Simulation summary

With HISS, we obtain for an O vacancy with added NH near the interface of amorphous HfO2 on amorphous In2O3 (2.4 Å into the amorphous In2O3 from interface 1) (remark: one site in one model; the glass itself may hold the carrier; the passivant doesn't stay bonded at the defect; includes a wider rearrangement of the stack; its depth differs with its charge; the same calculation in HSE06 missed its lab check) a trap energy E_T − E_V for the +3/+2 transition, with respect to the a-In2O3 valence band of 2.42 eV and a trap energy E_T − E_V for the +2/0 transition, with respect to the a-In2O3 valence band of 2.26 eV.